We ran r²SCAN on magnesium monosulfide (P6₃/mmc) and found that its shear modulus is 23.7 GPa and its Young's modulus is 63 GPa.